tetragonal Fe2Ga2La [I4/mmm]; PBEsol+SOC; near-Fermi-level density of states (DOS, window half-width ≈ 0.2 eV) 0.819 states/eV per atom; largest on-site spin moment 2.100 Bohr magnetons; largest absolute orbital contribution to an atom's magnetic moment 0.081 Bohr magnetons
tetragonal Ge3IrSr [I4mm], in the SrNiGe3 lattice; r2SCAN+rVV10; near-Fermi-level density of states (DOS, window half-width ≈ 0.2 eV) 0.311 states/eV per atom
orthorhombic CuMo [Pmmn], in the TaCu lattice; WC; near-Fermi-level density of states (DOS, window half-width ≈ 0.2 eV) 0.830 states/eV per atom; mean carrier speed at the Fermi energy 3.297 10⁵ m/s
FeCd2Ag [P4/mmm], +2% biaxial strain in the (001) plane; HSE12s; near-Fermi-level density of states (DOS, window half-width ≈ 0.2 eV) 0.296 states/eV per atom; spin polarization near the Fermi level -29.86 %; largest on-site spin moment 3.619 Bohr magnetons
rhombohedral In2Pd3S2 [R-3m]; r²SCAN; near-Fermi-level density of states (DOS, window half-width ≈ 0.2 eV) 0.401 states/eV per atom
trigonal Al6CuRu2 [P-3m1]; GGA-PBEsol; near-Fermi-level density of states (DOS, window half-width ≈ 0.2 eV) 0.424 states/eV per atom; modulus of rigidity (Hill average) 39.96 GPa; Hill-averaged Young's modulus 107.8 GPa; c11 176.5 GPa; c12 85.89 GPa; c13 95.05 GPa
Hf3GeC [Cmcm]; GGA-PBEsol; near-Fermi-level density of states (DOS, window half-width ≈ 0.2 eV) 0.499 states/eV per atom; modulus of rigidity (Hill average) 100.9 GPa; Hill-averaged Young's modulus 252.2 GPa; ν (Hill average) 0.250; longitudinal sound velocity v_l (polycrystalline) 4.904 km/s; S-wave velocity of the polycrystalline material 2.830 km/s
tetragonal GeHfSi3W [P4mm]; GGA-PBEsol; near-Fermi-level density of states (DOS, window half-width ≈ 0.2 eV) 0.271 states/eV per atom; modulus of rigidity (Hill average) 137.7 GPa; Hill-averaged Young's modulus 327.1 GPa; c11 290.2 GPa; c12 119.7 GPa; c13 102.0 GPa
orthorhombic Ir2La2Ni [Immm], (001) plane strained biaxially by +1.5%; LDA; near-Fermi-level density of states (DOS, window half-width ≈ 0.2 eV) 0.514 states/eV per atom
tetragonal Cu2MgY [P4/mmm]; GGA-PBEsol; near-Fermi-level density of states (DOS, window half-width ≈ 0.2 eV) 0.536 states/eV per atom; mean carrier speed at the Fermi energy 5.720 10⁵ m/s; modulus of rigidity (Hill average) 31.55 GPa; Hill-averaged Young's modulus 82.64 GPa; c11 96.15 GPa; c12 59.06 GPa
ScRuP [P-62m]; r²SCAN; near-Fermi-level density of states (DOS, window half-width ≈ 0.2 eV) 0.295 states/eV per atom
tetragonal MnSbTi [P4/nmm]; HISS+SOC; near-Fermi-level density of states (DOS, window half-width ≈ 0.2 eV) 0.269 states/eV per atom
cubic Ga2LiPd [Fm-3m]; HSE; near-Fermi-level density of states (DOS, window half-width ≈ 0.2 eV) 0.182 states/eV per atom; mean carrier speed at the Fermi energy 12.95 10⁵ m/s
trigonal MoSSe3Ti [P3m1], (0001) plane strained biaxially by -0.8%; r2SCAN+D3(BJ); near-Fermi-level density of states (DOS, window half-width ≈ 0.2 eV) 0.269 states/eV per atom; strain energy 1.706 meV/atom; average in-plane stress (tensile positive) -1.716 GPa
monoclinic AgAu4In [C2/m], [001] axis strained uniaxially by -0.8%; optB86b-vdW; near-Fermi-level density of states (DOS, window half-width ≈ 0.2 eV) 0.307 states/eV per atom
cubic AlMnPdRu [F-43m]; GGA-PBEsol (remark: not the ground state); near-Fermi-level density of states (DOS, window half-width ≈ 0.2 eV) 0.562 states/eV per atom; mean carrier speed at the Fermi energy 1.737 10⁵ m/s; spin polarization near the Fermi level 84.77 %; modulus of rigidity (Hill average) 97.33 GPa; Hill-averaged Young's modulus 251.3 GPa; c11 291.2 GPa